First-principles data

Task: estimate the LAK on r2SCAN geometries result for an O atom (bonded to 1 In, 1 Ga and 1 Zn; 3.21 Å from the defect) at interstitial H (charge +1; as a hydroxyl; nearest metals In at 2.6 Å, In at 2.6 Å, Ga at 2.8 Å, Zn at 3.4 Å and In at 3.5 Å) in amorphous InGaZnO4 of low density (4.75 g/cm³) (remark: such values missed their lab check; a learned potential made the glass).
Answer: quadrupole coupling C_Q of ¹⁷O 4.51 MHz